Ca2ZnHgAs2 in Cm | PBEsol | calculated energy band gap: 0.45 eV